According to r2SCAN-D4//rev-vdW-DF2, the sublimation Mg2(C10H18N2P)4(s) → Mg2(C10H18N2P)4(g) (C10H18N2P has SMILES CC(C)(C)c1n[n-]c(C(C)(C)C)p1) (ordered model of a disordered molecular solid, P21/c symmetry, primitive-cell Z = 2) (remark: the same calculation in rev-vdW-DF2 missed its lab check on differences between like compounds) has an electronic energy change on sublimation (no vibrational terms) of 192.1 kJ/mol, a sublimation enthalpy at 298 K from the static energy with a −2RT correction of 187.2 kJ/mol and a D4 dispersion contribution to the static sublimation energy of 139.7 kJ/mol.

According to r²SCAN, cubic ZnS (F-43m) with a 6.25% In fraction on the Zn sublattice (1.6×10²¹ cm⁻³) (periodic dopants in the neutral charge state, lattice vectors of the r2SCAN-relaxed undoped host, spin-orbit effects omitted) (remark: not checked against measurements; its carriers are neither clearly free nor bound) has a calculated center of gravity of the majority-spin in-gap impurity band relative to the valence-band maximum of 2.57 eV, a calculated bottom of the majority-spin impurity band in the band gap, measured from the valence band maximum of 2.16 eV, a calculated majority-spin in-gap impurity band maximum above the valence band edge of 2.63 eV, a fractional occupation of the majority-spin impurity band in the band gap of 97 %, an in-gap IB weight on In (majority spin, ↑) of 44 % and a contribution of the atoms neighboring In to the majority-spin in-gap impurity band of 43 %.

According to rev-vdW-DF2 on r2SCAN+rVV10 geometries, the reaction Ga-O + H2S → Ga-SH + H-O of one molecule with one Ga-O bond in amorphous Ga2O3 (at one 2.01 Å bond picked as typical, with the attacked Ga bonded to 6 O, and the leaving O to 3 Ga at angles of 107° and 131° to the bond) (remark: not checked against measurements; a learned potential made the glass; other bonds change too; the search is unsure in glasses with a metal) has a pre-reaction complex (PRC) formation energy from the free gas molecule and the empty glass host of 2.51 eV.

At the rev-vdW-DF2 level, CH3C(CH)NCCHN adsorbed on Co/Si-terminated CoSi2(110) shows a net Bader charge of the adsorbate of -2.57 e, a ΔΦ (after minus before adsorption) at one adsorbate per 1.21 nm² of -0.28 eV and a highest unscaled harmonic adsorbate frequency ω_max of 3048 cm⁻¹.

At the binary-encounter-Bethe (BEB) theory on G0W0 levels//ωB97X-D3(BJ) level, gaseous Si(NMe2)2(OMe) (name: bis(dimethylamido)(methoxo)silicon) (remark: not checked against measurements) shows a ⟨σ_ion v⟩ for Maxwellian electrons at kT_e = 2 eV of 1e-15 m³/s, a ⟨σ_ion v⟩ for Maxwellian electrons at kT_e = 3 eV of 6.5e-15 m³/s, a ⟨σ_ion v⟩ for Maxwellian electrons at kT_e = 5 eV of 3.7e-14 m³/s and a ⟨σ_ion v⟩ for Maxwellian electrons at kT_e = 10 eV of 1.8e-13 m³/s.

At the DD-r2SCAN level, a gallium–sulfur defect pair (Ga_Ge–S_Ge) in germanium (Ge) (total spin moment of 1 μB in the 0 charge state and 0 μB in the -1 charge state) (remark: it has rearranged away from the named sites) shows an ε(-/0) − Ev of 0.63 eV and an Ec − ε(-/0) of 0.07 eV.

According to LAK on r2SCAN geometries, a Ga atom (bonded to 5 O; 3.15 Å from the defect) at interstitial H (charge +1; as a hydroxyl; nearest metals Ga at 2.3 Å, Ga at 2.4 Å, Ga at 2.6 Å, Zn at 2.6 Å and Ga at 3.1 Å) in amorphous ternary oxide containing gallium and zinc in a mole ratio of 5 to 1 (remark: such values missed their lab check; a learned potential made the glass) has a ⁷¹Ga QCC (C_Q) of -11.9 MHz.

According to HSE06 on r2SCAN geometries, a Ga atom (bonded to 4 O; 2.89 Å from the defect) at an O vacancy with one H 4.1 Å away (charge +1; as H on metal; the missing O was bonded to 3 Ga; the metals nearest to the vacant site are Ga at 2.2 Å, Ga at 2.6 Å, Ga at 2.9 Å, Ga at 3.1 Å and Ga at 3.1 Å) in amorphous ternary oxide containing indium and gallium in a mole ratio of 1 to 5 (remark: such values missed their lab check; a learned potential made the glass) has a ⁷¹Ga QCC (C_Q) of 15.2 MHz.

At the PBEsol level, Hf at the Σ17(410)[001] STGB in fcc Cu (solute coverage of one atom per 0.79 nm²) (remark: the same calculation in r2SCAN missed its lab check) shows a segregation energy at the most stable site, relative to a substitutional site in bulk Cu (negative = favorable segregation) of -1.57 eV.

According to binary-encounter-Bethe (BEB) theory on G0W0 levels//ωB97X-D3(BJ), gaseous AsMe2(SMe) (name: (methanethiolato)dimethylarsine) (remark: not checked against measurements) has an electron energy at which the ionization cross section peaks of 64 eV.

At the r2SCAN with HSE06 band edges level, a substitutional cobalt impurity at the zirconium site (Co_Zr) in orthorhombic PZO (under the most favourable growth conditions for the dopant, Δμ_Co = -1.77 eV and Δμ_Zr = -9.04 eV relative to the elemental phases) (remark: not checked against measurements) shows a formation energy in the +6 charge state with the Fermi level at the valence band maximum of -1.16 eV, a formation energy in the +5 charge state with the Fermi level at the valence band maximum of -0.60 eV, a formation energy in the +4 charge state with the Fermi level at the valence band maximum of 0.09 eV, a formation energy in the +3 charge state with the Fermi level at the valence band maximum of 0.54 eV, a formation energy in the +1 charge state with the Fermi level at the valence band maximum of 1.24 eV and a formation energy in the 0 charge state with the Fermi level at the valence band maximum of 1.86 eV.

At the r2SCAN+rVV10 level, Sn:ZrO2 in the antipolar Pbca phase, 6.25 cation% Sn (in-plane cell vectors of the polar phase's (001) plane scaled by -2% biaxial strain, own orientation of lowest energy, one special quasi-random Zr30Sn2O64 cell) (remark: not checked against measurements) shows a relative energy with respect to the ferroelectric Pca2_1 film of -38.6 meV per formula unit.

At the r2SCAN+rVV10 level, a Cl atom (in ClH2Si; bonded to Si) of reacted SiH2Cl2 (split into ClH2Si (on O) and Cl (on Al)) on pristine am-Al2O3 surface (coverage = 0.90/nm2) (remark: one small patch, and a learned potential made the glass; other products may be lower) shows a r(Cl-Si) of 2.06 Å and a vertical distance above the highest heavy atom of the adsorbate-free surface of 1.9 Å.

At the r²SCAN level, a free-standing 0.84 nm diameter [0001] nanowire of Ni2Al3 (P-3m1) (20 atoms per repeat, as Al12Ni8) shows a fractional coordination loss 1 − ⟨Z⟩/Z_bulk of the ideal cut (neighbors within 2.91 Å) of 29 % and a proportion of under-coordinated atoms in the unrelaxed, as-cut geometry of 75 %.

According to ωB97X-D3(BJ), gas-phase ligand exchange between TaI5 and GeH4 to form TaHI4 and GeH3I has an internuclear separation of the reacting Ta–I bond in the first reactant of 2.61 Å, a MBO(Ta–I) for the reacting bond in the first reactant of 1.26, a Hirshfeld partial charge on the Ta atom of the first reactant of 0.34 e, a second reactant's reacting Ge–H bond length of 1.53 Å, a second-reactant Mayer bond order for the Ge–H bond that undergoes reaction of 0.96 and a Hirshfeld charge at the Ge center of the second reactant of 0.24 e.

According to r²SCAN, an O atom (bonded to 3 In; 1.71 Å from the defect) at an O vacancy holding two H (charge +2; as one H on metal and a hydroxyl; the missing O was bonded to 3 In and 1 Ga; nearest metals Ga at 2.0 Å, In at 2.1 Å, In at 2.2 Å, In at 2.4 Å and In at 3.6 Å) in amorphous In-Ga oxide (In:Ga = 3:1) (remark: not checked against measurements; a learned potential made the glass; without the cell's charged background, about 0.2 eV higher per unit of positive charge; with the core hole its sign may differ) has an initial-state O 1s core-level binding energy shift relative to the O average in the defect-free film of 0.16 eV and an O 1s binding energy shift without final-state effects, relative to the same atom in the absence of the defect of 0.46 eV.